Crystal & Space group & Functional & Ti spin moment [Bohr magnetons] & Co spin moment [Bohr magnetons] \\
\hline
cubic TiCoSn & F$\bar{4}$3m & vdW-DF2 & 0.28 & 0.35 \\